First-principles data

Q: What does DFT-r2SCAN give for a Zn atom (bonded to 5 O; to 4 O without the defect; 2.49 Å from the defect) at interstitial H (charge +1; as a hydroxyl; nearest metals Zn at 2.5 Å, In at 2.7 Å, In at 2.8 Å, In at 2.8 Å and In at 3.4 Å) in amorphous In-Ga-Zn oxide (In:Ga:Zn = 10:1:1) (remark: such values missed their lab check; a learned potential made the glass)?
A: The quadrupole coupling C_Q of ⁶⁷Zn is -15.6 MHz and the field-gradient asymmetry η is 0.78.